First-principles data

| crystal | space group | functional | enthalpy of mixing ΔH_mix from the P312 end members TlCdInBr6 and TlCdInI6 [meV per atom] |
|---|---|---|---|
| TlCdInI3Br3 | P1 | r2SCAN+rVV10 | -2.599 |